Computed values

Calculations on the reaction MoO2(acac)2* → MoO2(acac)* + acac* on Mo(110) precovered with 1.1 acac per nm² (1.75 nm² cell, acac: acetylacetonate) with harmonic transition-state theory on optB88-vdW//rev-vdW-DF2 (remark: the same calculation in rev-vdW-DF2 missed its lab check on clean surfaces' barriers; the program warned about an electronic state; the barrier may be far too high, as the path may not begin at the reactant's lowest pose; the search may have missed a lower arrangement of the layer; may be too fast, as any rise to the separated fragments isn't counted) yield a log10 of the forward rate constant in s⁻¹ (200 °C) of 7.5, a log10 of the forward rate constant in s⁻¹ (300 °C) of 8.5 and a log10 of the forward rate constant in s⁻¹ (400 °C) of 9.2.